At the SCAN level, a neutral Te vacancy (site 6 of 6) in Mg2BeCd3Te6 in P3m1 (48-atom cell, from the pure elements) (remark: doubtful: it includes the strain energy of another functional's geometry) shows a formation enthalpy of 3.10 eV.
According to r2SCAN meta-GGA, tantalum substituting for tungsten (TaW) in tetragonal WRh6Sn in P4/mmm, No. 123 (1-in-4 replacement) has a lattice parameter a of 3.879 Å, a c of 7.778 Å, a mean dopant–neighbour distance over the 12 closest atoms of 2.719 Å and a per-atom volume change ΔV/V_0 of 0.304 %.
According to HSE06 hybrid DFT, tetragonal GeS2 in I-42d, No. 122 has a theoretical largest energy gap near the Fermi level of 3.702 eV and a theoretical occupied-unoccupied gap of 3.702 eV. When GeS2 (amorphous) is measured, the optical gap is 3.2 eV (298 K, approximate).
At the PET-OMat-S (machine-learned potential) level, monoclinic Sr4Sn2Sb3P in Cm, No. 8 shows a v_t (polycrystal) of 1.588 km s⁻¹ and a Debye temperature Θ_D from the average sound velocity of 163.4 K.